DFT results

Calculations on RbAg<sub>3</sub>Au<sub>2</sub> (space group #191) with GGA-PBEsol yield an electrical resistivity of a square nanowire 8 nm wide at 300 K (with SOC) of 15.8 μΩ cm. Calculations on Po<sub>2</sub>Te<sub>3</sub> (space group #166) with GGA-PBEsol yield an electrical resistivity of a square nanowire 8 nm wide at 300 K (with SOC) of 33.6 μΩ cm.